Simulation summary

| crystal | system | theory | remark | ¹¹⁵In NMR quadrupolar coupling parameter C_Q [MHz] |
|---|---|---|---|---|
| amorphous InGaZnO4 of low density (4.75 g/cm³) | In atom (bonded to 4 O; 3.86 Å from the defect) at an O vacancy holding one H (charge +1; as H on metal; the missing O was bonded to 1 Ga and 3 Zn; nearest metals Ga at 1.7 Å, Zn at 2.0 Å, Zn at 2.3 Å, Zn at 2.6 Å and Ga at 3.8 Å) | LAK on r2SCAN geometries | such values missed their lab check, which had only other elements; a learned potential made the glass | 155 |